[r2SCAN+rVV10] Cd14GeTe16 (No. 1): bulk elastic modulus = 38 GPa